Simulation summary

monoclinic GeO5Sc2 in C2/c by OFR2 (remark: doubtful: it includes the strain energy of another functional's geometry) -> ΔH_f -2.96 eV atom⁻¹
SrLaRu2Ge2 in P4mm, neutral Ru-on-La antisite, 24-atom cell by r²SCAN+SOC -> mean density of states in a window of roughly ±0.4 eV centred on E_F 0.704 states/eV per atom
tetragonal CCo2FeSc in P4/mmm, neutral C-site vacancy, 30-atom cell, from the pure elements by DFT (r2SCAN) (remark: doubtful) -> energy of formation 0.26 eV
hexagonal Ga6Ti in P63/mmc by DFT-PBEsol -> mean density of states in a window of roughly ±0.4 eV centred on E_F 0.374 states/eV per atom
hexagonal Al3La3Si2Zn in P-62m, (10-10) face, 6.2 Å film by DFT (r2SCAN) -> mean density of states in a window of roughly ±0.2 eV centred on E_F 0.386 states/eV per atom
RuFeAl2 in Fm-3m by PET-OMat-S (machine-learned potential) (remark: without LO-TO splitting) -> highest phonon wavenumber at q = 0 (without LO–TO splitting) 325 1/cm
Pb2GeBr6 in P-31m, sheet, 4 layers by r²SCAN+rVV10 -> average nearest-neighbour interatomic distance 2.824 Å, geometric thickness (center to center of the outermost atoms) 22.23 Å, mean interlayer distance 6.309 Å
Co2FeSi in Fm-3m, Rh substituting for Si, 1 in 8 by DFT (r2SCAN) -> spin polarization near E_F -7.05 %, maximum spin magnetic moment on a single atom 3.090 μ_B